* bare Ru(0001) surface, bis(cyclopentadienyl)dihydridomolybdenum adsorbed, 1.01 nm² of surface per supercell: r2SCAN+rVV10 (remark: crowded by its periodic images; the adsorbed molecule has a nearly broken bond) d_min(Mo_molecule–Ru_surface) 2.43 Å, d_min(C_molecule–Ru_surface) 2.16 Å, d_min(H_molecule–Ru_surface) 1.81 Å, percentage elongation of the most stretched Mo-C bond of the adsorbate 106 %, net QTAIM (Bader) charge of the adsorbed species -0.41 e
* initially unpassivated copper (110) surface with nitrogen adsorbed to an areal density of 2.8 atoms/nm², removal of one surface atom as Cu(g), periodic surface cell, 0.72 nm² in area: RPBE//r2SCAN+rVV10 (remark: not checked against measurements; an upper bound) lowest removal energy found among the sites, with any ligands supplied by the surface 3.33 eV
* aqueous cleavage of the Ge-H bond of GeH(GeH3)2-H (a cluster model of germanium) by HF with acetic acid, direct mechanism with no adduct intermediate, 3 additional explicit waters, preformed etchant complex at 1 mol/L: PBE0-D3(BJ)/SMD//B3LYP-D4 (remark: this method missed its lab check; ωB97M-V's barriers for Ge and SiGe are far above those from measured etch rates) Gibbs free energy of activation ΔG‡ at 25 °C for the greatest climb from the reactants or any previously reached minimum 130.2 kJ mol⁻¹, log10(k_Eyring/s⁻¹) per bond at 25 °C with 1 mol/L pre-associated etchant -10.0
* Pt(111) with one Pt atom 2.3 Å below the surface replaced by F: rev-vdW-DF2 (remark: this method missed its lab check on pure metals) energy to replace one platinum atom with fluorine, referred to gaseous HF less half a molecule of H2 and to solid platinum 2.81 eV, segregation energy relative to the equivalent site 4.6 Å below the surface (negative if this site is favored) -0.15 eV
* a free-standing (100) film of 6 cation layers cut from antipolar orthorhombic (Pbca) HfO2, indexed on a 10.0 × 5.2 × 5.0 Å cell, with 1 × (O replaced by 2 F) on each face per 26 Å² cell: r2SCAN+rVV10 (remark: not checked against measurements) γ_surf (mean of both faces, relative to the crystal and free HF and H2O at 0 K) 0.68 J m⁻², total energy referenced to the monoclinic (P21/c) bulk crystal and isolated HF and H2O at T = 0 K 208.9 meV per cation, E_rel of the parent crystal (reference: bulk monoclinic P21/c) 24.0 meV per cation, E_sub per substitution of 2 F for one O on the pristine slab, using HF and producing H2O (negative when energetically favoured) -2.781 eV, vacuum-level difference ΔE_vac between the two sides (absolute value) 0.00 eV, IP − IP_bare (each from the bulk valence band edge and averaged over both faces) 1.23 eV
* amorphous In-Ga-Zn oxide (In:Ga:Zn = 5:1:3), O atom (bonded to 4 In; 3.65 Å from the defect) at an O vacancy (charge +2; the missing O was bonded to 4 In; nearest metals In at 2.2 Å, In at 2.4 Å, In at 2.4 Å, In at 2.4 Å and Zn at 3.6 Å): DFT (r2SCAN) (remark: such values missed their lab check; a learned potential made the glass) nuclear quadrupole coupling constant C_Q of ¹⁷O -2.07 MHz, ηQ 0.35
* Ir(111), with a quarter layer of O in fcc hollows (2×2), surface O atom (bonded to Ir, and to C of the adsorbate; 0.8 Å above the adsorbate-free surface's top heavy atom) beside reacted EtCOOH (split into C3H5O (on Ir and O) and OH (on Ir)), coverage 0.98 per nm²: RPBE ΔSCF on r2SCAN+rVV10 geometries (remark: its lab check passed, but had no case like this; other products may be lower) O 1s core-level binding energy relative to EF (calibrated against one experimental peak) 531.08 eV
* gas-phase reaction Hf(CH3)2Cp2 + cyclo[NHSiH2NHSiH2] → Hf(NHSiH2NHSiH2(cyclo[CHCHCHCHCH]))(CH3)2Cp, second reactant: a molecular model of a silazane ring of two Si; surface modeled: silicon nitride: ωB97X-D3(BJ) internuclear separation of the reacting Hf–C bond in the first reactant 2.50 Å, Mayer bond index for the Hf-C bond that reacts in the first reactant 1.67, Hirshfeld stockholder charge of the first reactant's hafnium atom 0.53 e
* pristine Rh(111), C atom (bonded to H, C and 2 Co) of intact adsorbed dicobalt hexacarbonyl tert-butylacetylene, coverage 1.01 × 10¹⁴ cm⁻²: PBEsol ΔSCF on r2SCAN+rVV10 geometries (remark: its lab check passed, but had no case like this; at best metastable, as a reacted form is lower) C 1s core-level binding energy relative to EF (calibrated against one experimental peak) 283.73 eV
* Ge dangling bond (backed by three O) with added F near the interface of nitrided GeO2 on Ge(001), within non-crystalline GeO2, 5.1 Å from interface no. 1: DFT (r2SCAN) (remark: one site in one model; the defect moves or rebonds away from this site; the site was built around H, so may be tight; a lower structure may be missing; not checked against measurements) ΔE_rxn for passivation (ref. molecular F2, EF at Ge midgap, neg. = exothermic) -4.52 eV, energy of the passivation reaction consuming HF and liberating 1/2 H2, for a Fermi level in the middle of the Ge gap (negative values exothermic) -1.70 eV
* cyclo[CCCHCHCHCH] adsorbed on Mo(111): rev-vdW-DF2 (remark: this method missed its lab check) E_form using CH4 gas and H2 gas as references 5.00 eV
* InGaZnO4 (amorphous), Zn atom (bonded to 4 O; 3.39 Å from the defect) at an O vacancy holding one H (charge +1; as H on metal; the missing O was bonded to 1 In, 1 Ga and 2 Zn; nearest metals Ga at 2.0 Å, Zn at 2.2 Å, Zn at 2.4 Å, In at 3.0 Å and Ga at 3.1 Å): DFT (r2SCAN) (remark: not checked against measurements; a learned potential made the glass; without the cell's charged background, about 0.2 eV higher per unit of positive charge; with the core hole its sign may differ) initial-state Zn 1s binding energy relative to the average for zinc in the defect-free film 0.37 eV, initial-state Zn 1s core-level shift (CLS) from the same atom's binding energy in the pristine structure 0.15 eV